DFT results

G0W0+BSE gives B2 Ge1 Mg1 O6 (#148) a binding energy of the lowest zero-momentum exciton of 0.875 eV, an optical gap (lowest bright exciton) of 6.962 eV and a refractive index n at 589 nm with electron-hole interaction of 1.796.
PBEsol predicts that the lanthanum yttrium scandium oxide La3YSc2O9 (#156) (at the lattice parameters of La3YLu2O9) has an electron effective mass of 1.44 mₑ.
PBEsol gives Sr2In3GaO8 (R-3m) a formation energy per atom of -2.02 eV per atom.
HSE06+D3 predicts that C20H17N3O3 (#1) has a calculated smallest direct gap of 4.293 eV.
HSE06 gives the Nb-W-Pd compound Nb6WPd (#139) a C33 of 288.2 GPa, a C44 of 65.01 GPa, a VRH Poisson's ratio of 0.352, a v_L (polycrystal) of 5.381 km s⁻¹, a polycrystalline shear wave velocity of 2.574 km s⁻¹ and a Debye temperature from elastic constants of 334.0 K.
PBEsol predicts that C2 Hf3 Nb1 Si2 (#164) (P-3m1 chemical order, 17% hetero-pairs) has a V/N of 14.8 Å3/atom.
r2SCAN gives Au2CoGeS4 (Pmn21) (remark: not the ground state) a formation energy per atom of -0.22 eV per atom.
BEEF-vdW predicts that the Ti-Pt-Ni-Zn compound TiPtNiZn (#119) has a formation energy per atom of -0.60 eV per atom.
SevenNet-l3i5+D3(BJ) (machine-learned potential) predicts that Ge1 Hf2 O8 Si1 (#119) has a bulk modulus of 221 GPa.
DD-RSH-CAM gives semseyite (Pb9Sb8S21) a calculated smallest direct gap of 2.324 eV. Experiment gives it a band gap of 1.5 eV (semseyite).
PBEsol predicts that the Fe-Pd-Ni compound FePd2Ni (#10) (under 8 GPa) has a distance from Pd to its farthest first-shell neighbor of 2.643 Å and a ΔV/V of -3.527 %.
vdW-DF2 gives the hafnium tantalum vanadium sulfide HfTa2VS8 (#10) a density of states N(E) averaged over approximately E_F ± 0.4 eV of 0.454 states/eV per atom, an electron spin polarization in an energy window around E_F of 32.71 % and a largest atomic spin magnetic moment of 1.489 μ_B.
r2SCAN predicts that the niobium chromium nitride Nb2Cr3N5 (#187) has a calculated E_gap of 0.00 eV.
MACE-MPA-0 (machine-learned potential) gives the lead tin mercury telluride Pb3Sn2HgTe6 (#12) a formation energy per atom of -0.32 eV per atom.
TM predicts that thortveitite-type lutetium pyrosilicate has a hole effective mass m_h* harmonically averaged over directions of 2.692 mₑ.
SevenNet-l3i5 (machine-learned potential) predicts that the W-Ag compound WAg12 (#204) has a V/N of 19.0 Å3/atom.